Simulation summary

formula, symmetry, case, theory, remark, result
Mg9GaSn2, #123, "Zn incorporated on the Sn sublattice (ZnSn), 1 out of 8", PBEsol, -, "near-Fermi-level density of states (DOS, window half-width ≈ 0.4 eV) 0.383 states/eV per atom"
HfCrAs, P-62m, -, HSE06, -, calculated electronic band gap 0.00 eV
NbPt5Cu2, #12, "neutral Pt-on-Cu antisite (PtCu), 32-atom supercell", r2SCAN, -, average outward displacement of the defect's nearest neighbors 0.025 Å; maximum host-atom displacement 0.054 Å
Mg8LaZn4, #139, -, PBEsol, doubtful, "near-Fermi-level density of states (DOS, window half-width ≈ 0.4 eV) 0.359 states/eV per atom"
BaAgIn6, P4/mmm, "Pt substituting for Ag, 1 in 4", HISS, -, "near-Fermi-level density of states (DOS, window half-width ≈ 0.4 eV) 0.289 states/eV per atom"
Hf4CoBi2, #140, -, PET-OMat-S (machine-learned potential), -, softest optical mode frequency at q = 0 (negative if unstable) 49.90 cm-1
Ti2MoCu, P4/mmm, "(110) surface, 4.5 Å film", PBEsol, -, work function Φ 4.34 eV
Ti3Ir2NiIn2Al(010) slab, #38, 6.3 Å slab, r²SCAN+rVV10, -, "near-Fermi-level density of states (DOS, window half-width ≈ 0.2 eV) 1.015 states/eV per atom"